{"formula": "In₂TeSe₂", "sg": "C2/m", "case": "mobile electrons", "xc": "HSE06+SOC", "Seebeck coefficient at 300 K (doping 1e+18 per cm³) [μV/K]": -354, "Seebeck coefficient at 300 K (doping 1e+19 per cm³) [μV/K]": -198, "Seebeck coefficient at 300 K (doping 1e+20 per cm³) [μV/K]": -89, "Seebeck coefficient at 300 K (doping 1e+21 per cm³) [μV/K]": -39}
{"formula": "K2B2S7", "sg": "C2/c", "case": "electrons", "xc": "HSE06+SOC", "Seebeck coefficient at 300 K (doping 1e+18 per cm³) [μV/K]": -624, "Seebeck coefficient at 300 K (doping 1e+19 per cm³) [μV/K]": -426, "Seebeck coefficient at 300 K (doping 1e+20 per cm³) [μV/K]": -232, "Seebeck coefficient at 300 K (doping 1e+21 per cm³) [μV/K]": -62}
{"formula": "BaTa2O6", "sg": "P-31m", "case": "holes", "xc": "HSE06+SOC", "Seebeck coefficient at 300 K (doping 1e+18 per cm³) [μV/K]": 507, "Seebeck coefficient at 300 K (doping 1e+19 per cm³) [μV/K]": 312, "Seebeck coefficient at 300 K (doping 1e+20 per cm³) [μV/K]": 137, "Seebeck coefficient at 300 K (doping 1e+21 per cm³) [μV/K]": 72}
{"formula": "ordered Ba₃As₀.₅P₁.₅", "sg": "R3", "case": "holes", "xc": "r2SCAN+SOC", "remark": "The undoped crystal's own electrons and holes change the coefficient by 10 μV/K or more up to 10¹⁸ per cm³ at 900 K, and the second set's often at heavier doping and lower temperature too. Those values hang on the gap, and on giving electrons and holes the same relaxation time. r2SCAN usually makes a gap too narrow. HSE06 gives these bands a gap of 1.43 eV", "Seebeck coefficient at 300 K (doping 1e+18 per cm³) [μV/K]": 706, "Seebeck coefficient at 300 K (doping 1e+19 per cm³) [μV/K]": 507, "Seebeck coefficient at 300 K (doping 1e+20 per cm³) [μV/K]": 310, "Seebeck coefficient at 300 K (doping 1e+21 per cm³) [μV/K]": 121}
{"formula": "PtScP", "sg": "Pnma", "case": "holes", "xc": "HSE06+SOC", "Seebeck coefficient at 300 K (doping 1e+18 per cm³) [μV/K]": -7, "Seebeck coefficient at 300 K (doping 1e+19 per cm³) [μV/K]": -7, "Seebeck coefficient at 300 K (doping 1e+20 per cm³) [μV/K]": -1, "Seebeck coefficient at 300 K (doping 1e+21 per cm³) [μV/K]": 16}
{"formula": "Sn₂Ca₆NF", "sg": "Fm3̄m", "case": "holes", "xc": "HSE06+SOC", "Seebeck coefficient at 300 K (doping 1e+18 per cm³) [μV/K]": 337, "Seebeck coefficient at 300 K (doping 1e+19 per cm³) [μV/K]": 159, "Seebeck coefficient at 300 K (doping 1e+20 per cm³) [μV/K]": 58}
{"formula": "Bi₂Si₂O₇", "sg": "C2/m", "case": "holes", "xc": "r2SCAN+SOC", "Seebeck coefficient at 300 K (doping 1e+18 per cm³) [μV/K]": 565, "Seebeck coefficient at 300 K (doping 1e+19 per cm³) [μV/K]": 368, "Seebeck coefficient at 300 K (doping 1e+20 per cm³) [μV/K]": 182, "Seebeck coefficient at 300 K (doping 1e+21 per cm³) [μV/K]": 50}
{"formula": "gallium(III) telluride (Ga₂Te₃)", "sg": "Cc", "case": "holes", "xc": "r2SCAN+SOC", "remark": "The undoped crystal's own electrons and holes change the coefficient by 10 μV/K or more up to 10¹⁸ per cm³ at 900 K, and the second set's often at heavier doping and lower temperature too. Those values hang on the gap, and on giving electrons and holes the same relaxation time. r2SCAN usually makes a gap too narrow. HSE06 gives these bands a gap of 1.15 eV", "Seebeck coefficient at 300 K (doping 1e+18 per cm³) [μV/K]": 385, "Seebeck coefficient at 300 K (doping 1e+19 per cm³) [μV/K]": 203, "Seebeck coefficient at 300 K (doping 1e+20 per cm³) [μV/K]": 81, "Seebeck coefficient at 300 K (doping 1e+21 per cm³) [μV/K]": 33}
{"formula": "TiLu₂O₅", "sg": "Cmcm", "case": "holes", "xc": "r2SCAN+SOC", "Seebeck coefficient at 300 K (doping 1e+18 per cm³) [μV/K]": 637, "Seebeck coefficient at 300 K (doping 1e+19 per cm³) [μV/K]": 439, "Seebeck coefficient at 300 K (doping 1e+20 per cm³) [μV/K]": 246, "Seebeck coefficient at 300 K (doping 1e+21 per cm³) [μV/K]": 79}
{"formula": "IrTbSi₃", "sg": "I4mm", "case": "holes", "xc": "r2SCAN+SOC", "remark": "The undoped crystal's own electrons and holes change the coefficient by 10 μV/K or more up to 10²¹ per cm³ at 300 K, up to 10²¹ at 600 K and up to 10²¹ at 900 K, and the second set's often at heavier doping and lower temperature too. Those values hang on the overlap, and on giving electrons and holes the same relaxation time. In the DFT code and without spin-orbit coupling, HSE06 gives these bands no gap", "Seebeck coefficient at 300 K (doping 1e+18 per cm³) [μV/K]": 2, "Seebeck coefficient at 300 K (doping 1e+19 per cm³) [μV/K]": 2, "Seebeck coefficient at 300 K (doping 1e+20 per cm³) [μV/K]": 2, "Seebeck coefficient at 300 K (doping 1e+21 per cm³) [μV/K]": 3}
{"formula": "SnLa₃O₆", "sg": "Cmc2₁", "case": "mobile electrons", "xc": "r2SCAN+SOC", "remark": "The undoped crystal's own electrons and holes change the coefficient by 10 μV/K or more up to 10²⁰ per cm³ at 300 K, up to 10²⁰ at 600 K and up to 10²¹ at 900 K, and the second set's often at heavier doping and lower temperature too. Those values, of which some even have their sign reversed, hang on the gap, and on giving electrons and holes the same relaxation time. r2SCAN can close a real gap. HSE06 gives these bands no gap", "Seebeck coefficient at 300 K (doping 1e+18 per cm³) [μV/K]": 0, "Seebeck coefficient at 300 K (doping 1e+19 per cm³) [μV/K]": -2, "Seebeck coefficient at 300 K (doping 1e+20 per cm³) [μV/K]": -14, "Seebeck coefficient at 300 K (doping 1e+21 per cm³) [μV/K]": 3}
{"formula": "In3SiF7", "sg": "Cm", "case": "holes", "xc": "r2SCAN+SOC", "Seebeck coefficient at 300 K (doping 1e+18 per cm³) [μV/K]": 644, "Seebeck coefficient at 300 K (doping 1e+19 per cm³) [μV/K]": 446, "Seebeck coefficient at 300 K (doping 1e+20 per cm³) [μV/K]": 248, "Seebeck coefficient at 300 K (doping 1e+21 per cm³) [μV/K]": 66}
{"formula": "Sr5As4", "sg": "Cmce", "case": "electrons", "xc": "r2SCAN+SOC", "remark": "The undoped crystal's own electrons and holes change the coefficient by 10 μV/K or more up to 10¹⁸ per cm³ at 600 K and up to 10¹⁹ at 900 K, and the second set's often at heavier doping and lower temperature too. Those values hang on the gap, and on giving electrons and holes the same relaxation time. r2SCAN usually makes a gap too narrow. HSE06 gives these bands a gap of 1.03 eV", "Seebeck coefficient at 300 K (doping 1e+18 per cm³) [μV/K]": -666, "Seebeck coefficient at 300 K (doping 1e+19 per cm³) [μV/K]": -468, "Seebeck coefficient at 300 K (doping 1e+20 per cm³) [μV/K]": -276, "Seebeck coefficient at 300 K (doping 1e+21 per cm³) [μV/K]": -108}
{"formula": "WBaN₃", "sg": "C2/m", "case": "mobile electrons", "xc": "HSE06+SOC", "Seebeck coefficient at 300 K (doping 1e+18 per cm³) [μV/K]": -695, "Seebeck coefficient at 300 K (doping 1e+19 per cm³) [μV/K]": -497, "Seebeck coefficient at 300 K (doping 1e+20 per cm³) [μV/K]": -299, "Seebeck coefficient at 300 K (doping 1e+21 per cm³) [μV/K]": -107}
{"formula": "calcium uranate (CaUO₄)", "sg": "R3̄m", "case": "holes", "xc": "r2SCAN+SOC", "Seebeck coefficient at 300 K (doping 1e+18 per cm³) [μV/K]": 788, "Seebeck coefficient at 300 K (doping 1e+19 per cm³) [μV/K]": 589, "Seebeck coefficient at 300 K (doping 1e+20 per cm³) [μV/K]": 392, "Seebeck coefficient at 300 K (doping 1e+21 per cm³) [μV/K]": 201}
{"formula": "Y₂SrF₈", "sg": "C2/m", "case": "mobile electrons", "xc": "HSE06+SOC", "Seebeck coefficient at 300 K (doping 1e+18 per cm³) [μV/K]": -475, "Seebeck coefficient at 300 K (doping 1e+19 per cm³) [μV/K]": -280, "Seebeck coefficient at 300 K (doping 1e+20 per cm³) [μV/K]": -112, "Seebeck coefficient at 300 K (doping 1e+21 per cm³) [μV/K]": -29}
{"formula": "SnCoNb half-Heusler", "case": "mobile electrons", "xc": "r2SCAN+SOC", "remark": "The undoped crystal's own electrons and holes change the coefficient by 10 μV/K or more up to 10¹⁹ per cm³ at 900 K, and the second set's often at heavier doping and lower temperature too. Those values hang on the gap, and on giving electrons and holes the same relaxation time. HSE06 gives these bands a gap of 1.41 eV", "Seebeck coefficient at 300 K (doping 1e+18 per cm³) [μV/K]": -635, "Seebeck coefficient at 300 K (doping 1e+19 per cm³) [μV/K]": -437, "Seebeck coefficient at 300 K (doping 1e+20 per cm³) [μV/K]": -246, "Seebeck coefficient at 300 K (doping 1e+21 per cm³) [μV/K]": -100}
{"formula": "CsN₂H₅", "sg": "Pnma", "case": "mobile electrons", "xc": "r2SCAN+SOC", "Seebeck coefficient at 300 K (doping 1e+18 per cm³) [μV/K]": -385, "Seebeck coefficient at 300 K (doping 1e+19 per cm³) [μV/K]": -196, "Seebeck coefficient at 300 K (doping 1e+20 per cm³) [μV/K]": -60}
{"formula": "GaSr₂GeN", "sg": "P2₁/m", "case": "holes", "xc": "HSE06+SOC", "Seebeck coefficient at 300 K (doping 1e+18 per cm³) [μV/K]": 417, "Seebeck coefficient at 300 K (doping 1e+19 per cm³) [μV/K]": 227, "Seebeck coefficient at 300 K (doping 1e+20 per cm³) [μV/K]": 86, "Seebeck coefficient at 300 K (doping 1e+21 per cm³) [μV/K]": 15}
{"formula": "Ca₅SrS₆", "sg": "C2/m", "case": "holes", "xc": "r2SCAN+SOC", "Seebeck coefficient at 300 K (doping 1e+18 per cm³) [μV/K]": 530, "Seebeck coefficient at 300 K (doping 1e+19 per cm³) [μV/K]": 334, "Seebeck coefficient at 300 K (doping 1e+20 per cm³) [μV/K]": 161, "Seebeck coefficient at 300 K (doping 1e+21 per cm³) [μV/K]": 59}
{"formula": "monazite-type lanthanum arsenate", "sg": "P2₁/c", "case": "holes", "xc": "HSE06+SOC", "Seebeck coefficient at 300 K (doping 1e+18 per cm³) [μV/K]": 655, "Seebeck coefficient at 300 K (doping 1e+19 per cm³) [μV/K]": 457, "Seebeck coefficient at 300 K (doping 1e+20 per cm³) [μV/K]": 265, "Seebeck coefficient at 300 K (doping 1e+21 per cm³) [μV/K]": 104}
{"formula": "Zr3Pd4Bi4", "sg": "I-42m", "case": "holes", "xc": "r2SCAN+SOC", "remark": "The undoped crystal's own electrons and holes change the coefficient by 10 μV/K or more up to 10¹⁹ per cm³ at 600 K and up to 10²⁰ at 900 K, and the second set's often at heavier doping and lower temperature too. Those values, of which some even have their sign reversed, hang on the gap, and on giving electrons and holes the same relaxation time. HSE06 gives these bands a gap of 0.54 eV", "Seebeck coefficient at 300 K (doping 1e+18 per cm³) [μV/K]": 548, "Seebeck coefficient at 300 K (doping 1e+19 per cm³) [μV/K]": 351, "Seebeck coefficient at 300 K (doping 1e+20 per cm³) [μV/K]": 167, "Seebeck coefficient at 300 K (doping 1e+21 per cm³) [μV/K]": 64}
{"formula": "TiDyO₃Cl", "sg": "C2/m", "case": "holes", "xc": "HSE", "Seebeck coefficient at 300 K (doping 1e+18 per cm³) [μV/K]": 707, "Seebeck coefficient at 300 K (doping 1e+19 per cm³) [μV/K]": 508, "Seebeck coefficient at 300 K (doping 1e+20 per cm³) [μV/K]": 312, "Seebeck coefficient at 300 K (doping 1e+21 per cm³) [μV/K]": 124}
{"formula": "Cu₂CsBr₃", "sg": "Cmcm", "case": "holes", "xc": "HSE06+SOC", "Seebeck coefficient at 300 K (doping 1e+18 per cm³) [μV/K]": 557, "Seebeck coefficient at 300 K (doping 1e+19 per cm³) [μV/K]": 361, "Seebeck coefficient at 300 K (doping 1e+20 per cm³) [μV/K]": 182, "Seebeck coefficient at 300 K (doping 1e+21 per cm³) [μV/K]": 61}